rev-vdW-DF2 predicts that cyclo[C(CH2CH3)(SiI3)CHCHCHCH] adsorbed on Si-terminated CoSi2(111) has a d_max(C-C) within the adsorbate of 1.54 Å, a r(C–Si) within the adsorbate of 1.93 Å and a maximum Si-I bond length within the adsorbate of 2.50 Å. rev-vdW-DF2 predicts that Si(CH3)(OC(CF3)(CHC(CF3)(O))) on Ir(111) has a d_max(C-C) within the adsorbate of 1.56 Å and a maximum C-F bond length within the adsorbate of 1.37 Å.